Simulation summary

* monoclinic ScBiSe<sub>3</sub> [#11]: PET-OMAD-S (machine-learned potential) E<sub>f</sub> -1.0 eV per atom
* monoclinic YIn<sub>2</sub>GaN<sub>4</sub> [#6]: r²SCAN+SOC E<sub>f</sub> -0.6 eV per atom
* Nb2GaC MAX phase [P63/mmc]: r2SCAN meta-GGA E<sub>f</sub> -0.6 eV per atom
* Sb3P [P-1]: r²SCAN+D3(BJ) E<sub>f</sub> 0.1 eV per atom
* trigonal HfMoS<sub>3</sub>Te [#156]: rev-vdW-DF2 (remark: doubtful: it includes the strain energy of another functional's geometry) E<sub>f</sub> -1.1 eV per atom
* monoclinic KMgCuS<sub>2</sub> [#13]: DFT-LDA (remark: doubtful: it includes the strain energy of another functional's geometry) E<sub>f</sub> -1.1 eV per atom
* Sr2Pd [Fm-3m]: HSE06 hybrid DFT (remark: doubtful: it includes the strain energy of another functional's geometry) E<sub>f</sub> -0.5 eV per atom
* trigonal CaInAlGe<sub>2</sub> [#156]: r²SCAN+SOC E<sub>f</sub> -0.4 eV per atom
* orthorhombic Na<sub>3</sub>SbS<sub>2</sub>Se<sub>2</sub> [#42]: PET-OMAD-S+D3(BJ) (machine-learned potential) E<sub>f</sub> -0.8 eV per atom
* tetragonal Hf<sub>2</sub>RuRh [#123]: r2SCAN meta-GGA E<sub>f</sub> -0.9 eV per atom
* hexagonal Ag<sub>3</sub>AlB<sub>8</sub> [#191]: PET-OMAD-S (machine-learned potential) E<sub>f</sub> 0.4 eV per atom
* orthorhombic KH<sub>2</sub>I [#59]: r²SCAN+D3(BJ) (remark: doubtful: it includes the strain energy of another functional's geometry) E<sub>f</sub> -0.9 eV per atom
* tetragonal TiZrSb [#107]: r²SCAN+SOC E<sub>f</sub> -0.5 eV per atom
* Ru2RhPt [P2/m]: optB86b-vdW E<sub>f</sub> 0.1 eV per atom
* FeTaF6 [Fm-3m]: r2SCAN meta-GGA E<sub>f</sub> -2.9 eV per atom
* monoclinic Pb<sub>2</sub>GeSiTe<sub>8</sub> [#12]: DFT (PBEsol) E<sub>f</sub> 0.1 eV per atom
* rhombohedral Ti<sub>3</sub>Te<sub>5</sub>Se [#146]: HSE06+D3(BJ) E<sub>f</sub> -0.9 eV per atom
* rhombohedral KLiSe<sub>6</sub>At<sub>2</sub> [#146]: HSE06 hybrid DFT E<sub>f</sub> -0.4 eV per atom
* Pb3SiGe8 [P1]: r2SCAN meta-GGA E<sub>f</sub> 0.2 eV per atom
* Ac2NTeI [C2/m]: r2SCAN meta-GGA E<sub>f</sub> -1.8 eV per atom
* Hf2TeSe [Imma]: r2SCAN meta-GGA (remark: doubtful: it includes the strain energy of another functional's geometry) E<sub>f</sub> -1.0 eV per atom
* tetragonal Co<sub>2</sub>NiPt<sub>2</sub>Cu [#139]: r2SCAN meta-GGA E<sub>f</sub> -0.1 eV per atom
* Pd6AgAu3Sn2 [Cm]: HSE06 hybrid DFT E<sub>f</sub> -0.4 eV per atom
* rhombohedral K<sub>2</sub>CaPbBr<sub>6</sub> [#146]: HSE06 hybrid DFT E<sub>f</sub> -1.8 eV per atom